DFT results

(01-15)-oriented Gd2Ni3Si surface (R-3m, rhombohedral), slab: large
functional: r²SCAN
adsorption energy of H by r2SCAN: -0.80 eV
adsorption energy of CH3 by r2SCAN: -0.09 eV
adsorption energy of H less that of CH3 by r2SCAN: -0.71 eV

(110)-oriented KPtAs surface (P213, cubic)
functional: r²SCAN
adsorption energy of H by r2SCAN: -0.272 eV
adsorption energy of CO by r2SCAN: -1.42 eV
adsorption energy of H less that of CO by r2SCAN: 1.15 eV

ZrTa3N6 (P21/m), (30-1) surface
functional: r²SCAN
adsorption energy of H by r2SCAN: -0.62 eV

(221)-oriented ScPd6Ga surface (Cmmm, orthorhombic)
functional: r²SCAN
adsorption energy of H by r2SCAN: -0.75 eV
adsorption energy of O by r2SCAN: -0.04 eV
adsorption energy of H less that of O by r2SCAN: -0.71 eV